First-principles data

scattering in proportion to the density of states in r2SCAN with spin-orbit coupling predicts that SnZrTe₄ in Cmc2₁ (temperature: 300, doping: 20) has a S (n-type, 10²⁰ cm⁻³, 300 K, τ ∝ 1/DOS) of -57 μV/K and a Seebeck coefficient α at room temperature for 10²⁰ cm⁻³ hole doping with relaxation time τ ∝ 1/DOS of 23 μV/K.
scattering in proportion to the density of states in r2SCAN with spin-orbit coupling predicts that cation-ordered wurtzite WZn₃N₄ (temperature: 300, doping: 20) has a S (n-type, 10²⁰ cm⁻³, 300 K, τ ∝ 1/DOS) of -116 μV/K and a Seebeck coefficient α at room temperature for 10²⁰ cm⁻³ hole doping with relaxation time τ ∝ 1/DOS of 107 μV/K.
scattering in proportion to the density of states in r2SCAN with spin-orbit coupling gives hexagonal antiperovskite Ba₃SbN (temperature: 300, doping: 20) a S (n-type, 10²⁰ cm⁻³, 300 K, τ ∝ 1/DOS) of -60 μV/K and a Seebeck coefficient α at room temperature for 10²⁰ cm⁻³ hole doping with relaxation time τ ∝ 1/DOS of 13 μV/K.
scattering in proportion to the density of states in r2SCAN with spin-orbit coupling predicts that InAuSe₂ in I4̄2m (temperature: 300, doping: 20) has a S (n-type, 10²⁰ cm⁻³, 300 K, τ ∝ 1/DOS) of -27 μV/K and a Seebeck coefficient α at room temperature for 10²⁰ cm⁻³ hole doping with relaxation time τ ∝ 1/DOS of 173 μV/K.
scattering in proportion to the density of states in r2SCAN with spin-orbit coupling gives Au₂OsSc₈ in C2/m (temperature: 300, doping: 20) a S (n-type, 10²⁰ cm⁻³, 300 K, τ ∝ 1/DOS) of 20 μV/K and a Seebeck coefficient α at room temperature for 10²⁰ cm⁻³ hole doping with relaxation time τ ∝ 1/DOS of 19 μV/K.
scattering in proportion to the density of states in r2SCAN with spin-orbit coupling gives telluronevskite (Bi₃TeSe₂) (temperature: 300, doping: 20) a S (n-type, 10²⁰ cm⁻³, 300 K, τ ∝ 1/DOS) of -43 μV/K and a Seebeck coefficient α at room temperature for 10²⁰ cm⁻³ hole doping with relaxation time τ ∝ 1/DOS of 28 μV/K.